Simulation summary

With HSE06 on r2SCAN geometries, we obtain for an O atom (bonded to 1 Ga and 2 Zn at 1.80 to 1.91 Å) in amorphous InGaZnO4 (cooled at 3 K/ps) (defect-free, quenched sample 2) (remark: such values missed their lab check; a learned potential made the glass) a C_Q(¹⁷O) of 5.90 MHz.
Calculations on an O atom (bonded to 3 In at 2.05 to 2.11 Å) in amorphous In-Ga-Zn-O (In:Ga:Zn = 4:1:1) (quenched, defect-free, sample ID 1) with r2SCAN with semicore states (remark: such values missed their lab check; a learned potential made the glass) yield a C_Q(¹⁷O) of 4.99 MHz.